Simulation summary

We ran r2SCAN on Ru-for-Si substitution at the Σ11 (113)[1$\bar{1}$0] symmetric tilt grain boundary in cubic fluorite-type NiSi$_2$ (optimal segregation site, A = 0.72 nm² per solute atom) and found that its smallest Ru-Si spacing around the Ru solute is 2.33 Å, its smallest Ru-Ni spacing around the Ru solute is 2.61 Å, its QTAIM charge of the Ru solute is -0.39 e and its V$_{Voronoi}$ of the Ru solute is 14.4 Å3.